DFT results

r2SCAN meta-GGA run on amorphous 4:1:1 indium-gallium-zinc oxide, O atom (of a hydroxyl; neighbours In at 2.12 Å (which has 6 O), In at 2.27 Å (4 O), In at 2.48 Å (6 O); H at 0.987 Å; 0.99 Å from the defect) at interstitial H (charge -1; as a hydroxyl; nearest metals In at 2.3 Å, Zn at 2.4 Å, In at 2.5 Å, Zn at 2.5 Å and In at 2.7 Å) (remark: such values missed their lab check; a learned potential made the glass; it may ionize in a larger cell; metals trap two of the electrons, and in HSE06 such forms are almost never as stable as charge +1; the sign means little, as η is near 1) finished: ¹⁷O quadrupolar coupling constant C_Q = -4.26 MHz, quadrupolar asymmetry = 0.90
transition-state theory on rev-vdW-DF2//r²SCAN+rVV10 run on bare molybdenum(110), reaction [C4H9S]* + MoOF4 → F* + [C4H9S]MoOF3* at a full inhibitor layer of butanethiol (bound by BuSH → C4H9S* + ½ H2; 5.9 per nm²), less one molecule per cell,, supercell area 1.54 nm², p_gas = 10 Pa (remark: not checked against measurements; a structure isn't fully relaxed; from a constrained structure, not a true saddle; its electronic state is in doubt; the top may be a constrained point on the way into the layer; with estimated vibrations) finished: log10(k_−1/s⁻¹) for the reverse step at 400 °C = -0.7, log10 of the reaction probability at 400 °C = 0.0
HSE06-D3(BJ)//r²SCAN+rVV10 run on Si(110) surface with each topmost Si atom bonded to one H atom, etch step (*Si)(*SiH)2SiCl + HCl(g) → (*Si)(*SiH)SiCl2 + *SiH2 (HCl breaking the Si-Si chain bond), 1.25 nm² surface cell (remark: r2SCAN+rVV10 missed its lab check on barriers) finished: ΔE‡ relative to the adsorbed reactants = 2.15 eV, TS energy relative to isolated reactants = 1.92 eV, Ea (reverse) = 1.09 eV
optB88-vdW//rev-vdW-DF2 run on CH2CHOH adsorbed on Rh(111) (remark: the same calculation in rev-vdW-DF2 missed its lab check) finished: adsorbate binding energy (negative = attractive) = -1.30 eV, ΔE_form with CH4, H2O and H2 gases as the energy reference = 1.61 eV
HSE06 hybrid DFT run on nitrided SiO2 on the polar faces of 4H-SiC, Si atom (bonded to 1 H at 1.46 Å and 3 O at 1.61 to 1.64 Å; bonded to the added H; 5.1 Å into the amorphous SiO2 from the interface at the Si face (0001) of 4H-SiC) at interstitial H (charge -1; 5.3 Å into the amorphous SiO2 from the interface at the Si face (0001) of 4H-SiC) in a stack (remark: one small model of the interface; atoms move off their sites) finished: net charge on Si from ground-state IAO population analysis = 1.57 e
HSE06 hybrid DFT run on V_O in a-In-Zn-O (In:Zn = 1:3), 153-atom cell, configuration 1, Fermi energy at the conduction band edge, ½O2 reference (remark: a learned potential made the glass; not checked against measurements) finished: lowest defect formation energy over all sites, charge state +2 = 2.05 eV, lowest defect formation energy over all sites, charge state 0 = 2.47 eV
r2SCAN meta-GGA run on F at the coincidence-lattice interface between Rh(111) and Si-terminated 3C-SiC(111), lowest-energy site, one solute atom per 0.75 nm², 4:3 surface unit cell match, twist angle 30°, SiC strain 0.7% and 0.7% (remark: an idealized interface, with no sites tried inside the SiC) finished: shortest F-Si distance from the solute = 1.64 Å, Bader charge on the F solute atom = -0.90 e, Voronoi cell volume of the F solute = 14.6 Å^3
B3LYP-D4/C-PCM run on second intermediate in the aqueous cleavage of the Si-N bond of Si(NHSiH3)2(OH)-NHSiH3 (a cluster model of silicon nitride) by HF with HCl, 3 further explicit waters, etchant at 1 mol/L, its parts already together, associative path; at this point: adduct finished: Si–N distance to the leaving group = 1.856 Å, interatomic distance between Si and F in the new bond = 1.717 Å, angle subtended at the central atom by the added group and the leaving group = 89 °
r²SCAN+rVV10 run on dried non-crystalline SiO2 with strained, surface-exposed Si and free OH at an areal density of 1.4 nm⁻², Al atom (in C5H13AlO; bonded to 2 C and O, and to O of the surface) of reacted AlMe2(OiPr) (inserted into a surface Si-O bond), adsorbed at a surface density of 0.69 × 10¹⁴ per cm² (remark: one small patch, and a learned potential made the glass; the surface is metastable, as it has a lower form; other products may be lower) finished: shortest Al-C bond distance = 1.96 Å, distance from Al to its farthest bonded C neighbor = 1.97 Å, bond distance R(Al–O) = 1.97 Å, aluminum–oxygen bond distance to the surface = 1.74 Å, height relative to the topmost heavy atom of the surface before adsorption = 0.0 Å
r2SCAN meta-GGA run on InGaZnO4 in the amorphous state, O atom (bonded to 3 In and 1 Zn; 2.74 Å from the defect) at interstitial H (charge +1; as a hydroxyl; nearest metals Zn at 2.3 Å, Zn at 2.5 Å, In at 2.5 Å, In at 2.6 Å and In at 2.8 Å) (remark: not checked against measurements; a learned potential made the glass; without the cell's charged background, about 0.2 eV higher per unit of positive charge; with the core hole its sign may differ) finished: initial-state O 1s core-level shift (CLS) from the mean O binding energy in the defect-free film = -0.40 eV, initial-state O 1s core-level shift (CLS) from the same atom's binding energy in the pristine structure = 0.09 eV
r²SCAN-D4//ωB97X-D3(BJ) run on gas-phase dissociation Mo(PhEt)(CO) → Mo(CO) + PhEt, PhEt: ethylbenzene (remark: not checked against measurements) finished: bond dissociation energy (BDE) at 0 K = 2.56 eV
ωB97X-D3(BJ) run on gas-phase oxidative addition Ir(MeCp) + SiH2Cl2 → IrH(SiHCl2)(MeCp) finished: Si···H separation in the product after cleavage of this bond = 2.45 Å, Mayer's bond order for the ruptured silicon-hydrogen bond in the reaction product = 0.10, product Ir-Si bond length (bond formed by the reaction) = 2.23 Å, MBO(Ir–Si) for the new bond in the product = 1.09, product Ir-H bond length (bond formed by the reaction) = 1.60 Å, MBO(Ir–H) for the new bond in the product = 0.83